Computed values

* the gas-phase ion-pair formation e⁻ + VH4 → VH3⁺ (rearranged) + H⁻ + e⁻: B2GP-PLYP-D3(BJ)//ωB97X-D3(BJ) (remark: not checked against measurements) reaction threshold energy from thermochemistry at 0 K 7.82 eV
* polar Pca2₁ phase of Hf0.5Zr0.5O2 with 6.25 cat.% Sc and 3.12 cat.% W, zero external stress, random alloy modelled by one Zr15Hf14Sc2WO64 SQS: r2SCAN+rVV10 (remark: not checked against measurements) BH 210 GPa, Hill-averaged shear modulus 112 GPa
* amorphous Ga-Zn mixed oxide with a molar Ga-to-Zn ratio of 1:1, O atom (bonded to 1 Ga and 2 Zn; to 1 Ga and 3 Zn without the defect; 2.95 Å from the defect) at an O vacancy holding one H (charge +1; as H on metal; the missing O was bonded to 2 Ga and 1 Zn; nearest metals Zn at 1.9 Å, Ga at 2.1 Å, Ga at 2.2 Å, Ga at 3.2 Å and Zn at 3.2 Å): r²SCAN (remark: such values missed their lab check; a learned potential made the glass) C_Q (e²qQ/h) of ¹⁷O 4.43 MHz, EFG tensor asymmetry 0.88
* adsorbed CHCHC species on the N-terminated (10-11) facet of ε-phase TaN: RPBE//rev-vdW-DF2 (remark: the same calculation in rev-vdW-DF2 missed its lab check) formation energy w.r.t. CH4(g) + H2(g) 3.79 eV